pristine TiN(100), dicarbonyl(cyclopentadienyl)(ethyl)ruthenium adsorbed on a full inhibitor layer of bis(dimethylamino)dimethylsilane (bound by SiMe2(NMe2)2 → SiC4H12N* + C2H6N*; 1.1 per nm²), less one molecule per cell,, lateral cell area: 1.78 nm² by r2SCAN+rVV10 → d_min(O_molecule–Ti_surface) 2.28 angstrom, z(Ru, precursor) − z(top heavy atom, undisturbed layer) 1.4 angstrom, adsorbate net charge from Bader analysis -0.45 e